Cu$_4$Ge$_2$Hf$_3$ (#189), neutral vacant Ge site, germanium-rich environment by DFT (r2SCAN) → unrelaxed formation energy 3.45 eV
SnYZn (#194), neutral vacant Sn site, tin-rich environment by DFT (r2SCAN) → unrelaxed formation energy 3.23 eV
CCo$_2$Ta$_4$ (#227), neutral vacant Ta site, 16c position, (x, y, z) = (0, 0, 0), tantalum-rich environment by DFT (r2SCAN) → unrelaxed formation energy 3.94 eV
Al$_5$Sc$_4$Y (#123), neutral vacant Y site, yttrium-rich environment by DFT (r2SCAN) → unrelaxed formation energy 2.08 eV
Ti3SnO8 (Immm), neutral Ti vacancy, site 2a at 0 0 0, Ti-rich by DFT (r2SCAN) → unrelaxed formation energy 17.17 eV, change of net moment 2 μB
MnNb$_3$Se$_6$ (#182), neutral vacant Nb site, under Nb-rich growth conditions, lattice site 4f (1/3, 2/3, 0.0) by DFT (r2SCAN) → unrelaxed formation energy 4.58 eV
Sr6YRh(BO3)6 (R-3), neutral Y vacancy, Y-rich by DFT (r2SCAN) → unrelaxed formation energy 15.11 eV
lanthanum pyrosilicate (#1), neutral vacant Si site, 1a site (0.58, 0.44, 0.36), Si-rich conditions by DFT (r2SCAN) → unrelaxed formation energy 15.47 eV, change of net moment 2 μB
CoS$_8$Ti$_4$ (#12), neutral vacant Ti site, Ti-rich environment, lattice site 4h, frac. coords 0 0.26 0.5 by DFT (r2SCAN) → unrelaxed formation energy 6.04 eV
CuGeHf (#139), neutral vacant Ge site, germanium-rich environment by DFT (r2SCAN) → unrelaxed formation energy 3.42 eV
O$_5$Si$_2$Sr (#64), neutral vacant Si site, 8f (0, 0.01, 0.64), under silicon-rich growth conditions by DFT (r2SCAN) → unrelaxed formation energy 14.15 eV, change of net moment 2 μB